Simulation summary

Compound, Space group, Case, Functional, Remark, E_form [eV]
Ta5NbW3Ru3, Pm, "neutral Ta-on-Ru antisite (site 3 of 3), 24-atom cell, from the pure elements", HSE06, doubtful: it includes the strain energy of another functional's geometry, 1.45
Hf3S2SeTe3, "P31m, No. 157", "neutral Te vacancy defect, vs. pure elements, 27 atoms/cell", r2SCAN+rVV10, -, 3.02